rev-vdW-DF2 predicts that Cu(CH3N(CH3)CH2C(CH3)O)(dmap) adsorbed on Al/Cu-terminated η2-CuAl(001) (axes b < c < a) (dmap: 1-dimethylamino-2-propoxide) has a net adsorbate charge (Bader partitioning of the electron density) of -1.88 e, a work function change upon adsorption at one adsorbate per 1.48 nm² of -1.08 eV and an ω_max of the adsorbate (harmonic) of 3065 cm-1.
DFT-HSE06 predicts that the point defect La(Ba) in rhombohedral TiBaO₃ (Δμi = 0 for all elements, relative to the elemental phases) (remark: a hybrid suits this metal reservoir poorly; not checked against measurements) has a defect formation energy at mid-gap of -2.46 eV, an equilibrium charge state for a mid-gap Fermi level of 1 e and an energy of formation for net charge +1 with the electron chemical potential at the VBM of -4.54 eV.
r2SCAN ΔSCF on r2SCAN+rVV10 geometries gives a Si atom (in Cl3Si; bonded to 3 Cl, and to Ru of the surface) of the adsorbed product of the step SiCl4 → SiCl3* + Cl* on pristine Ru(0001) (adsorbed at a surface density of 0.99 × 10¹⁴ per cm²) (remark: its lab check passed, but had no case like this; the product may have lower forms) a BE(Si 2p3/2) relative to the Fermi edge with single-line experimental calibration of 101.38 eV.
PBEsol ΔSCF on r2SCAN+rVV10 geometries predicts that an N atom (bonded to 3 C, and to Si of the surface) of intact adsorbed NMe3 on pristine (010) facet of Pnma NiSi (smallest lattice constant b) (adsorbed at a surface density of 0.89 × 10¹⁴ per cm²) (remark: its lab check passed, but had no case like this; the thin slab distorts; the surface is metastable, as it has a lower form) has a BE(N 1s) relative to the Fermi edge with single-line experimental calibration of 401.19 eV.
DFT-HSE06 predicts that the point defect Pb(Ga) in zinc blende GaP (F4̄3m, cubic) (remark: this method missed its lab check on levels) has a no-phonon line energy for hole trapping by the defect in charge state 0 of 1.68 eV, a Franck-Condon shift dFC for capture of a hole by a center of charge 0 of 0.24 eV, an avg. phonon energy (h⁺ capture at q = 0) of 38 meV, a S (Huang–Rhys, lower bound) for h⁺ capture at q = 0 of 6.3, a classical activation energy for non-radiative capture of a hole by the defect with charge 0 of 2.16 eV and a PL band maximum ħω_max for radiative capture of a VBM hole in charge state 0 of 1.44 eV.
DFT-r2SCAN predicts that an In atom (bonded to 4 O and 1 H; to 5 O without the defect; 2.21 Å from the defect) at an O vacancy holding two H (charge +2; as one H on metal and a hydroxyl; the missing O was bonded to 1 In, 1 Ga and 2 Zn; nearest metals Zn at 2.0 Å, Zn at 2.0 Å, In at 2.2 Å, Ga at 2.4 Å and Zn at 3.4 Å) in In-Ga-Zn oxide (amorphous, 1:1:2 metal atomic ratio) (remark: not checked against measurements; a learned potential made the glass; without the cell's charged background, about 0.2 eV higher per unit of positive charge; with the core hole its sign may differ) has an initial-state ΔBE(In 1s) vs. the In mean in the defect-free film of 0.83 eV and an initial-state chemical shift of the In 1s XPS binding energy from the same atom's defect-free value of 0.54 eV.
DFT-HSE06 gives a B(Si)-Ge(Si) pair in 4H-SiC (P6₃mc, hexagonal) (4H polytype, q = 0, S = 1/2, Si(h)–Si(h) sites, near-C1 symmetry) a total spin population on the B atoms of 0.03 electrons, a total spin population on the C atoms of 0.92 electrons, a total spin population on the Ge atoms of 0.00 electrons and a total spin population on the Si atoms of 0.06 electrons.
DFT-HSE06 predicts that an As(Si)-Clᵢ pair in diamond cubic Si (Fd3̄m, cubic) (total magnetic moment 1 μB for q = +1 and 0 μB for q = 0, metastable configuration at q = +1) (remark: it has rearranged away from the named sites; one charge is never the lowest (negative U); such barriers missed their lab check, and real ones can be far lower) has a Marcus barrier height for electron trapping at the defect with charge +1 of 0.40 eV, a classical hole capture barrier at charge 0 from the configuration coordinate diagram of 0.01 eV and a Marcus barrier for hole capture in charge state 0 of 0.01 eV.
HISS predicts that a Ge(Al)-V(O) pair in alpha-Al₂O₃ (R3̄c, rhombohedral) (total magnetic moment 0 μB for q = +3 and 1 μB for q = +2, metastable configuration at q = +3) (remark: one charge is never the lowest (negative U); the pair isn't bound at some charges; such values missed their lab check) has a vertical transition energy for radiative electron capture, initial charge state +3 of 4.57 eV, a vertical absorption energy for exciting an electron from the defect at charge +2 to the conduction band of 8.31 eV, a vertical emission energy for radiative hole capture at charge state +2 of 1.13 eV and a vertical excitation energy from the VBM to the defect level, initial charge state +3 of 4.87 eV.
harmonic transition-state theory on rev-vdW-DF2 gives CCHCHCC(a) → CHCHCC(a) + C(a), CoAl(110), Al/Co termination (remark: this method missed its lab check on barriers) a base-10 logarithm of the per-site reverse rate constant in s⁻¹ at 300 °C and unit coverages of 2.9.
PBEsol on HSE06 geometries predicts that Ni on Ge's site in rutile GeO2 (P42/mnm) (charge -1, spin 1/2, about D2h symmetry) has a total spin population on the Ge atoms of 0.03 electrons, a total spin population on the Ni atoms of 0.75 electrons and a total spin population on the O atoms of 0.22 electrons.
transition-state theory with Eckart tunneling on ωB97M-V//ωB97X-D3(BJ) predicts that the bimolecular gas-phase exchange Mo(CH₂CHCH₂)₄ + Al(CH₃)₃ → Mo(CH₂CHCH₂)₃(CH₃) + Al(CH₂CHCH₂)(CH₃)₂ (remark: not checked against measurements; part of the path wasn't followed, so the barrier may be higher) has a log10 of the high-pressure-limit rate constant (cm³ molecule⁻¹ s⁻¹) at 100 °C of -27.3, a log10 of the high-pressure-limit rate constant (cm³ molecule⁻¹ s⁻¹) at 200 °C of -24.6, a log10 of the high-pressure-limit rate constant (cm³ molecule⁻¹ s⁻¹) at 300 °C of -22.7 and a log10 of the high-pressure-limit rate constant (cm³ molecule⁻¹ s⁻¹) at 400 °C of -21.4.
r2SCAN+rVV10 predicts that one N2 molecule in x = 1.5 composition of a-SiOₓ modeled by Si₄₄O₆₆ (at one cell's bottleneck, in a ring of 7 Si and 7 O atoms, centred 2.27 Å from the nearest atom of the undisturbed glass, closest contact N to O 2.54 Å, at the transition state) (remark: the glass is a bond-switching model; the top is approximate, as no saddle converged) has a Bader charge q_mol of the molecule of -0.03 e, an internuclear distance of the molecule's bond of 1.112 angstrom, a maximum host-atom displacement of 0.40 angstrom and a strain energy of the glass network of 0.40 eV.
r2SCAN+rVV10 gives Ti(NMe2)4 adsorbed on Si0.5Ge0.5(100), with OH on each dimer's Si and H on its Ge, on alternate sides of the row (molecularly adsorbed at 0.82 per nm²) (remark: one random arrangement of the alloy) a Bader net charge on the adsorbed molecule or its fragments of 0.09 e and a vacuum-level change caused by the adsorbate of -0.62 eV.
ωB97M-V/SMD//B3LYP-D4 predicts that OH⁻-mediated Zn–S bond scission in the ZnS model cluster Zn(OH)(H₂O)₂-SH in water (hydrolysis in 1 M etchant with 3 extra explicit solvent waters) (remark: this method missed its lab check; the change with temperature is unreliable; the metal has fewer neighbors than in many solids, so may react far more easily than its film; the metal may hold too few waters; ωB97M-V's barriers on metals are below measured ones) has a maximum Gibbs energy rise from the reactants or any minimum to a later transition state at 80 °C of 59.4 kJ mol⁻¹ and a common logarithm of the transition-state theory (TST) rate per bond per second in 1 molar etchant at 80 °C of 4.1.
HSE06-D3(BJ)//r2SCAN+rVV10 gives the ligand transfer O* + GeF4 → O-GeF3* + F*, which hands F to a top Hf atom (originally bonded to 6 O) on bare monoclinic HfO2(-111) (1.31 nm² cell) (remark: not checked against measurements) a pre-reaction adsorption energy, negative for a bound state of -2.67 eV and a ΔE from the separated reactants to the product of -2.62 eV.